First-principles data

Task: estimate the r2SCAN molecular dynamics result for the recoil ejection of Mo from the surface of single-layer MoS2 in which S has been replaced by F at a density of 1.4 per square nanometre (kick along the outward normal to the Mo atom, which has 5 Mo-S and 1 Mo-F bonds to the surface and lies 1.58 Å below the highest atom, 1.40 nm² cell at 0 K, one trajectory after a recoil of 17.59 eV).
Answer: restoring force on Mo at 9.12 fs 12.31 eV/Å, restoring force on Mo at 20.53 fs 7.55 eV/Å, restoring force on Mo at 34.86 fs 1.10 eV/Å, restoring force on Mo at 47.66 fs 0.60 eV/Å, restoring force on Mo at 63.47 fs 1.09 eV/Å and restoring force on Mo at 77.3 fs 2.02 eV/Å